Calculated properties

BaPd2As2 [P4/mmm]
functional: r²SCAN
average Ba Bader charge: 1.37 e
average Pd Bader charge: -0.24 e
average As Bader charge: -0.45 e

Sc8C3OS4 [R-3m]
functional: r²SCAN
average Sc Bader charge: 1.74 e
average C Bader charge: -2.21 e
average O Bader charge: -1.52 e
average S Bader charge: -1.44 e